- (10-10) surface of β-Si3N4 bearing 4.5 NH2 and 4.5 NH per square nanometer, gain peak (mostly the N-H stretch of weakly hydrogen-bonded NH bonded to two Si; the highest in wavenumber of 3 such) in the infrared difference spectrum (after less before, reacting groups only, field normal to the surface, 20 cm-1 line width) of the step N-H* + HfCl4 → N-HfCl3* + HCl, supercell cross-section 1.3 nm²: r2SCAN+rVV10 (remark: not checked against measurements; the product may have lower forms) infrared intensity gained (per cell, as that of one line of the same height) 49 km/mol
- alpha-cristobalite SiO2 (101) surface carrying 4.9 × 10¹⁴ single silanols/cm², gain peak (mostly the rock of CH3 bonded to C) in the infrared difference spectrum (after less before, reacting groups only, field normal to the surface, 20 cm-1 line width) of the step O-HfCl3* + tBuOH → O-HfCl2(OtBu)* + HCl (earlier: HfCl4 binds at O-H and loses Cl as HCl), supercell cross-section 1.6 nm²: r2SCAN+rVV10 (remark: not checked against measurements; the product may have lower forms) infrared intensity gained (per cell, as that of one line of the same height) 7.9 km/mol